Computed values

Q: What does DD-PBE0 on HSE06 geometries give for a substitutional Cr impurity at the Zr site (CrZr) in monoclinic ZrO2 in #14 (charge 0, spin 1, about C1 symmetry, nucleus: Zr with 7 O at 2.06 to 2.28 Å, 3.27 Å from the atom with the most spin) (remark: hardly checked against measurements for such a metal; the isotropic part is numerically unsure by about 3 MHz; the isotropic part lacks core polarization)?
A: The isotropic ⁹¹Zr HFCC is -5.22 MHz.